Computed values

r²SCAN run on Al3Y10Sb3 [P-62m, no. 189] finished: slope of ln(magnetic moment) vs. ln(volume) = 3.66, bulk modulus = 63.3 GPa
r²SCAN run on Ga2Ba8Ge [C2/m, no. 12] finished: slope of ln(magnetic moment) vs. ln(volume) = 3.13, bulk modulus = 12.6 GPa
r²SCAN run on VZr2Si2 [P4/mbm, no. 127] finished: slope of ln(magnetic moment) vs. ln(volume) = 3.07, bulk modulus = 143 GPa
r²SCAN run on Rh4CeB4 [P42/nmc, no. 137] finished: slope of ln(magnetic moment) vs. ln(volume) = 4.87, bulk modulus = 228 GPa